Task: estimate the r2SCAN+rVV10 result for one Ar atom in amorphous phase of Sc2O3 (saddle-point configuration at one amorphous cell's bottleneck, nearest atom 2.05 Å from the bottleneck center in the gas-free matrix, minimum penetrant–matrix distance Ar–O 2.46 Å) (remark: a learned potential made the glass; bonds of the glass change; the gas only turns or shifts at the saddle; a lower path may be missing).
Answer: Bader charge on Ar -0.04 e, displacement of the most displaced atom of the amorphous host 1.01 Å and deformation energy of the glass 2.60 eV

Task: estimate the r2SCAN+rVV10 result for one Ar atom in amorphous GeSe (at one cell's lowest site, centred 2.19 Å from the nearest atom of the undisturbed glass, closest contact Ar to Se 3.14 Å, at rest) (remark: a learned potential made the glass; bonds of the glass change).
Answer: Bader charge on Ar -0.05 e, displacement of the most displaced atom of the amorphous host 1.07 Å, deformation energy of the glass 0.34 eV and strain energy remaining after removal of the gas 0.07 eV